Calculated properties

When a free-standing 2D crystal of Ge2NCl (under an in-plane biaxial strain of +1%) is calculated with PBE, the mean nearest-neighbour (NN) spacing is 2.134 Å, the vertical distance between the top and bottom atoms is 6.343 Å, the minimum first-shell coordination distance d_min of Cl is 2.499 Å and the longest Cl bond length in the first coordination shell is 2.499 Å.